Calculated properties

DFT-HSE06 gives Mo12 Nb1 Ta1 [No. 148] (remark: doubtful: it includes the strain energy of another functional's geometry) a formation energy referenced to the R-3 phases of NbMo6 and TaMo6 of -0.495 meV/atom.